## SrRu3O6(001) slab [C2/m, no. 12]
r²SCAN results
surface energy: 0.85 J/m²

## K2(NO2)(NO3) [P-1, no. 2], (10-1) face
r²SCAN results
remark: perhaps lowered by a distortion
surface energy: 0.20 J/m²

## FeRuP [P-62m], (21-31) surface
r²SCAN results
surface energy: 1.80 J/m²

## Zr3Si(130) slab [P42/n, no. 86]
r²SCAN results
surface energy: 1.99 J/m²

## CrB-type NbB [Cmcm], (131) surface
r²SCAN results
surface energy: 3.34 J/m²

## Cd2SnGeP4(100) slab [I-4, no. 82]
r²SCAN results
surface energy: 0.80 J/m²

## ordered Ta1.5Nb0.5Ni(010) slab [Fmm2, no. 42], no spin
r²SCAN results
surface energy: 2.83 J/m²

## Li2Cu2HgZnSnSiS8(010) slab [P2, no. 3]
r²SCAN results
surface energy: 0.52 J/m²